Computed values

With r²SCAN+rVV10, we obtain for Na2TlRhCl6 in R3 a distance to the next valence band of 0.16 eV.
With r²SCAN, we obtain for Rb2Ag4S3 in C2/m a distance to the next valence band of 0.23 eV.